According to PET-OMat-S (machine-learned potential), ZnZrO3 (R-3) (remark: without LO-TO splitting) has a highest phonon wavenumber at q = 0 (without LO–TO splitting) of 625 cm^-1.
According to PET-MAD-S 1.6 (machine-learned potential), Cd3SeTe5Zn3 (P3m1, no. 156) (under an applied pressure of 2 GPa) (remark: without LO-TO splitting) has a highest phonon wavenumber at q = 0 (without LO–TO splitting) of 227 cm^-1.
At the r²SCAN level, ordered PbGe0.5Si3.5 (R3m, no. 160) (remark: without LO-TO splitting) shows a highest phonon wavenumber at q = 0 (without LO–TO splitting) of 476 cm^-1.
According to GGA-PBEsol, Cs3Br2Cl (Cmcm) (remark: without LO-TO splitting) has a highest phonon wavenumber at q = 0 (without LO–TO splitting) of 111 cm^-1.
According to r²SCAN, O4SiTi (Cmmm, no. 65) ([010]–[001] shear strain: +1.5%) (remark: without LO-TO splitting) has a highest phonon wavenumber at q = 0 (without LO–TO splitting) of 874 cm^-1.
At the r²SCAN level, Rb2Te (P4/nmm) (remark: without LO-TO splitting) shows a highest phonon wavenumber at q = 0 (without LO–TO splitting) of 104 cm^-1.
At the BEEF-vdW level, Mg2Pd (I4/mmm, no. 139) (same cell size and shape as Ti2Pd) (remark: without LO-TO splitting) shows a highest phonon wavenumber at q = 0 (without LO–TO splitting) of 332 cm^-1.
At the CAM-B3LYP level, AgFO4SZn (C2/c, no. 15) (remark: without LO-TO splitting) shows a highest phonon wavenumber at q = 0 (without LO–TO splitting) of 1140 cm^-1.